DFT results

Calculations on trigonal MgH6C2O6S2 (space group P-3) with r2SCAN+rVV10 yield a theoretical lowest direct bandgap of 5.69 eV.
With r2SCAN+rVV10, we obtain for monoclinic Li2PtS3 (space group C2/m) an E_form of -0.9 eV atom⁻¹.
With r2SCAN, we obtain for tetragonal Li2CuGaP2 (space group I-42d) a ρ of 3.89 g cm⁻³, an energy relative to competing phases of 40 meV atom⁻¹ and a cohesive energy of 3.34 eV atom⁻¹.
With HSE06, we obtain for AgCl2 (space group P2/c) a volume of 29 Å3/atom.
Calculations on kesterite Cu2ZnSiS4 (space group I-4) with HSE06 yield a theoretical band-gap energy of 3.0 eV. Experiment gives Cu2ZnSiS4 (orthorhombic, wurtzite-derived, Pmn21) a band gap of 3.25 eV.
Calculations on tetragonal Mn2FeNi4Al (space group P4/mmm) with r2SCAN yield an E_form of -0.3 eV atom⁻¹.
With r2SCAN+rVV10, we obtain for monoclinic SmCuS2 (space group P21/c) an E_form of -1.6 eV atom⁻¹.
Calculations on UFeRuSi2 (space group P4/nmm) with r2SCAN yield a shear elastic modulus of 82.5 GPa and an E-modulus of 205 GPa.